Calculated properties

HSE06 gives Ag substituting for La (Ag_La) in A-type lanthanum(III) oxide (remark: a further charge may be stable; a lower state may be missing) a lowest stable charge state of -4 e.
HSE06 gives the Pd interstitial (Pd_i) in orthorhombic germanium monoselenide (remark: a lower state may be missing; a further charge may be stable; this method missed its lab check) a lowest stable charge state of 0.00 e.
HSE06 predicts that the Mo interstitial (Mo_i) in baddeleyite-type hafnium dioxide (remark: a lower state may be missing; this method missed its lab check) has a lowest stable charge state of -2 e.
DD-RSH-CAM gives interstitial Mo in galena (PbS) in Fm-3m (remark: a lower state may be missing; a further charge may be stable; this method missed its lab check) a lowest stable charge state of 0.00 e.
r2SCAN with HSE06 band edges gives As substituting for Zn (As_Zn) in cubic MgZn7Se8 in No. 216 (ordered compound, not a random alloy, Wyckoff site 4b, 4 × Se at d_avg = 2.47 Å) a lowest stable charge state of -1 e.
HSE06 gives Sn on S's site in Zn4SeS3 in P-43m (an ordered alloy) (remark: a further charge may be stable; a charge may not be stable) a lowest stable charge state of -2 e.
HSE06 gives the Mo interstitial (Mo_i) in monoclinic Al7BN8 in No. 8 (alloy with an ordered atomic arrangement) (remark: a lower state may be missing; a charge may not be stable; the carriers may be the host's own; this method missed its lab check) a lowest stable charge state of -3 e.
HSE06 predicts that B on O's site in ZrSiO4 in I41/amd (remark: the carriers may be the host's own; a charge may not be stable; a further charge may be stable) has a lowest stable charge state of -3 e.
HSE06 gives Ce substituting for Ti (Ce_Ti) in cubic strontium titanium oxide in No. 221 (remark: not checked against measurements) a lowest stable charge state of 0.00 e.
HSE06 gives interstitial Cl in InAl3P4 in P-43m (an ordered alloy) (remark: a lower state may be missing; a further charge may be stable; this method missed its lab check) a lowest stable charge state of -1 e.
DD-RSH-CAM predicts that Pd substituting for In (Pd_In) in monoclinic InAl7N8 in No. 8 (alloy with an ordered atomic arrangement) (remark: a charge may not be stable) has a lowest stable charge state of -3 e.
r2SCAN with HSE06 band edges gives beryllium-site silver in wurtzite BeO (remark: a further charge may be stable; this method missed its lab check) a lowest stable charge state of -3 e.
DD-RSH-CAM predicts that the Fe interstitial (Fe_i) in B-niobia (remark: a lower state may be missing; a further charge may be stable; this method missed its lab check) has a lowest stable charge state of 0.00 e.
DD-RSH-CAM predicts that Pt substituting for Ti (Pt_Ti) in rhombohedral barium titanium oxide in No. 160 (remark: a further charge may be stable) has a lowest stable charge state of -2 e.
HSE06 predicts that the W interstitial (W_i) in tetragonal Al2SbAs in No. 115 (alloy with an ordered atomic arrangement) (remark: a lower state may be missing; a further charge may be stable; this method missed its lab check) has a lowest stable charge state of 0.00 e.
r2SCAN with HSE06 band edges gives Rh substituting for Zr (Rh_Zr) in HZO in No. 4 (alloy with an ordered atomic arrangement) a lowest stable charge state of -5 e.